Computed values

Calculations on MgSi$_{2}$O$_{5}$ (space group Cmcm, No. 63) with hybrid DFT (HSE06) yield a calculated electronic band gap of 6.29 eV.